{"compound": "GaAs(110) slab whose top Ga atoms each carry one OH and whose top As atoms each carry one H", "system": "recoil ejection of Ga(OH) from the surface, kick along the outward normal to the group Ga(OH) as a whole, which has 3 Ga-As bonds to the surface and whose Ga lies 1.94 Å below the highest atom, 1.35 nm² cell at 0 K, one trajectory after a recoil of 6.641 eV", "method": "r2SCAN molecular dynamics", "remark": "may be off, as the trajectory didn't conserve energy well", "force on Ga(OH) at 167.8 fs (positive back toward the surface) [eV/Å]": 0.38, "force on Ga(OH) at 232.3 fs (positive back toward the surface) [eV/Å]": 0.01}